RPBE//rev-vdW-DF2 run on Ti(HBr)(NH₂)Br₂ adsorbate on the N/Ti-terminated TiN(100) facet (remark: the same calculation in rev-vdW-DF2 missed its lab check) finished: formation energy (against Ti(s), HBr(g), NH3(g) and H2(g)) = -3.94 eV
HISS run on hydrogen interstitial near the heterointerface of an amorphous HfO₂ film on amorphous In₃GaZn₂O₈, site in a-In₃GaZn₂O₈ at 7.0 Å from interface no. 2, bound to 1 O in the +1 state and to 2 In in the -1 state, Fermi energy at the a-In₃GaZn₂O₈ valence band edge, vs. H₂ molecules (remark: one site in one model; not checked against measurements) finished: formation energy (charge +1) = -3.43 eV
r²SCAN run on defect of charge +2 consisting of holes self-trapped as a peroxide in an amorphous oxide of indium, gallium and zinc in the atomic ratio 3:1:1, no more than a few Å from an O site at the VB top that originally had one Zn–O bond of 1.96 Å and In–O bonds of 1.99 and 2.23 Å, Fermi level at Ec, defect-free film taken as zero (remark: a learned potential made the glass; not checked against measurements, and a related check on crystals missed; one site in one model; the holes would rather be in the valence band) finished: formation energy (charge +2) = 2.33 eV
HSE06 run on interstitial H near the Si₃N₄/GaN interfaces on both polar faces, 1.8 Å into the amorphous Si3N4 from interface 2, the N face, (000-1), of GaN against Si3N4, bonded to 1 N at charge +1, bonded to 1 Si at charge -1, Fermi level at the VBM of GaN, against H2 molecules (remark: one site in one model; not checked against measurements) finished: formation energy (charge +1) = -3.54 eV
r²SCAN+rVV10//rev-vdW-DF2 run on SiHF₂* on tetragonal MoSi₂(110) (Mo/Si termination) (remark: the same calculation in rev-vdW-DF2 missed its lab check) finished: formation energy (against HF(g), SiH4(g) and H2(g)) = -3.67 eV
HISS run on hydrogen interstitial near the heterointerface of an amorphous HfO₂ film on amorphous InGa₃Zn₂O₈, 0.9 Å into the amorphous InGa3Zn2O8 from interface 1, bonded to 1 O at charge +1, bonded to 1 O at charge -1, Fermi level at the VBM of amorphous InGa3Zn2O8, against H2 molecules (remark: one site in one model; includes a wider rearrangement of the stack; the H stays a proton, with its electrons on the stack's own atoms; not checked against measurements) finished: formation energy (charge 0) = 1.66 eV, formation energy (charge -1) = 5.12 eV
rev-vdW-DF2 run on B2_ads on molybdenum (321) (remark: this method missed its lab check) finished: formation energy (against BH3(g) and H2(g)) = -2.86 eV
optB88-vdW//rev-vdW-DF2 run on AlH₂(N(CH₃)₃) adsorbate on W(110) (remark: the same calculation in rev-vdW-DF2 missed its lab check; some starts fell apart, so it may be short-lived) finished: formation energy (against Al(s), CH4(g), NH3(g) and H2(g)) = -0.70 eV
RPBE//rev-vdW-DF2 run on Mo(NH₃) adsorbed on the Mo/N-terminated (001) surface of β-Mo₂N (remark: the same calculation in rev-vdW-DF2 missed its lab check) finished: formation energy (against Mo(s) and NH3(g)) = 1.12 eV
HSE06 run on F interstitial in amorphous InGaZnO₄ (cooling rate 270 K/ps), site occupied as fluoride at defect charge -1, F lying 2.17 and 2.17 Å from two In cations and 2.27 Å from one Zn, electron chemical potential at the CBM, ½F₂ reference state (remark: a learned potential made the glass; not checked against measurements; one site in one model) finished: formation energy (charge -1) = -3.15 eV
RPBE//rev-vdW-DF2 run on CH₃C(O)CO_ads on copper (111) (remark: the same calculation in rev-vdW-DF2 missed its lab check) finished: formation energy (against CH4(g), H2O(g) and H2(g)) = 5.95 eV
RPBE//rev-vdW-DF2 run on IrI adsorbate on the Al/Ir-terminated IrAl(110) facet (remark: the same calculation in rev-vdW-DF2 missed its lab check) finished: formation energy (against Ir(s), HI(g) and H2(g)) = -0.13 eV
rev-vdW-DF2 run on CH₃NHC(ads) on CoSi₂(111) with Si termination (remark: this method missed its lab check) finished: formation energy (against CH4(g), NH3(g) and H2(g)) = 2.29 eV
optB88-vdW//rev-vdW-DF2 run on CH3C(O)CHCCHCH adsorbed on Ir(111) (remark: the same calculation in rev-vdW-DF2 missed its lab check) finished: formation energy (against CH4(g), H2O(g) and H2(g)) = 5.13 eV
optB88-vdW//rev-vdW-DF2 run on CH₃-precovered (7.4 nm⁻²), Al-terminated RuAl(100) with adsorbed CH₂, periodic surface cell of 1.07 square nanometres (remark: the same calculation in rev-vdW-DF2 missed its lab check on clean surfaces) finished: formation energy (against CH4(g) and H2(g)) = 1.76 eV, change in adsorption energy from the clean surface (positive if weaker) = 0.78 eV
HSE06 run on F occupying the oxygen site in amorphous 3:2:1 In-Ga-Zn oxide, O site, pre-defect bonds 1.85/1.88 Å to Ga and 2.20 Å to In, EF = EC, vs. ½F₂ and ½O₂ (remark: a learned potential made the glass; not checked against measurements; one site in one model) finished: formation energy (charge +1) = -0.74 eV, formation energy (charge -1) = 1.51 eV
DD-PBE0 run on N on O's site in amorphous In-Ga-Zn oxide (In:Ga:Zn = 1:1:2), at an O site originally bonded to Ga at 1.84 Å, Ga at 1.88 Å, Zn at 1.97 Å, Fermi level at the conduction band minimum, against ½N2 and ½O2 (remark: a learned potential made the glass; not checked against measurements, and a related check on crystals missed; a single hole may be bound too weakly; one site in one model) finished: formation energy (charge 0) = 4.34 eV
HISS run on one extra H2O molecule (intact or dissociated into two OH groups) in amorphous In-Ga-Zn-O (In:Ga:Zn = 5:1:6), at a site beside a void where it rests at charge 0 as two hydroxyls, with O bonded to Zn at 2.06 Å, In at 2.23 Å, In at 2.42 Å, and O bonded to Zn at 1.93 Å, Zn at 1.98 Å, Zn at 2.13 Å, Fermi level at the conduction band minimum, against water vapour (remark: a learned potential made the glass; not checked against measurements, and a related check on crystals missed; without dispersion; one site in one model) finished: formation energy (charge 0) = -1.70 eV
RPBE//rev-vdW-DF2 run on PH₂* on NiSi(010) (Ni/Si termination, cell with b < a < c) (remark: the same calculation in rev-vdW-DF2 missed its lab check) finished: formation energy (against PH3(g) and H2(g)) = -0.78 eV
r²SCAN run on interstitial oxygen in amorphous indium zinc oxide (In:Zn = 1:2), at a site where it rests at charge 0 as a peroxide ion, with O bonded to In at 2.18 Å, In at 2.23 Å, In at 2.32 Å, and O bonded to Zn at 2.02 Å, Zn at 2.05 Å, Zn at 2.27 Å, Fermi level at the conduction band minimum, against ½O2 (remark: a learned potential made the glass; not checked against measurements, and a related check on crystals missed; one site in one model) finished: formation energy (charge -2) = -0.31 eV
r²SCAN+rVV10//rev-vdW-DF2 run on Co(CO)₃ adsorbate on the Co/Si-terminated CoSi(100) facet (remark: the same calculation in rev-vdW-DF2 missed its lab check; some starts fell apart, so it may be short-lived; the slab's lower magnetic state isn't used) finished: formation energy (against Co(s), CH4(g), H2O(g) and H2(g)) = 4.36 eV
rev-vdW-DF2 run on CCHCHCHCCCH₂CO_ads on rhodium (211) (remark: this method missed its lab check) finished: formation energy (against CH4(g), H2O(g) and H2(g)) = 7.34 eV
DD-PBE0 run on F occupying the oxygen site in amorphous 1:3:2 In-Ga-Zn oxide, on O site, pre-defect bond distances 1.89 Å to Ga and 1.99/1.99/2.00 Å to Zn, EC − EF = 0, w.r.t. ½F₂ and ½O₂ (remark: a learned potential made the glass; not checked against measurements; one site in one model) finished: formation energy (charge +1) = -0.05 eV
r²SCAN+rVV10//rev-vdW-DF2 run on Al(C₂H₅)Cl(ads) on Al₃Ti(110) with Al termination (remark: the same calculation in rev-vdW-DF2 missed its lab check) finished: formation energy (against Al(s), CH4(g), HCl(g) and H2(g)) = -0.90 eV